Crystal & Space group & Case & Method & Calculated lowest direct bandgap [eV] \\
\hline
C54 RuAl$_{2}$ & - & +1.5% strain along [010], no Poisson relaxation & evGW0@r2SCAN & 1.525 \\
TiSi$_{3}$C$_{4}$ & Pmm2 & (001) biaxial strain, ε$_{∥}$ = +1%, ε$_{⊥}$ = 0 & HSE06 & 2.340 \\
Cd$_{4}$SSe$_{2}$Te & P$\bar{4}$m2 & - & HISS+SOC & 1.481 \\
Ag$_{2}$GeMoN$_{4}$ & I$\bar{4}$ & cell parameters taken from Na$_{2}$GeMoN$_{4}$ & DD-r2SCANH & 2.273 \\